DFT results

Task: estimate the r2SCAN on HSE06 geometries result for antisite Ga on the P sublattice in 3C-GaP (net charge +1, spin state S = 3/2, defect symmetry ~Td) (remark: the ground state is unsure).
Answer: net spin on all the Ga atoms 1.93 electrons and net spin on all the P atoms 1.07 electrons

Q: What does PBEsol on HSE06 geometries give for Re on Ga's site in beta-Ga2O3 [C2/m] (charge +2, spin 1, on the Ga site with 6 O at a mean 2.00 Å, about C1 symmetry)?
A: The net spin on all the Ga atoms is 0.09 electrons, the net spin on all the O atoms is 0.53 electrons and the net spin on all the Re atoms is 1.38 electrons.

Q: What does r2SCAN on HSE06 geometries give for interstitial W in wurtzite GaN [P63mc] (net charge +2, S = 1 spin state, roughly Cs-symmetric)?
A: The net spin on all the Ga atoms is 0.15 electrons, the net spin on all the N atoms is 0.43 electrons and the net spin on all the W atoms is 1.43 electrons.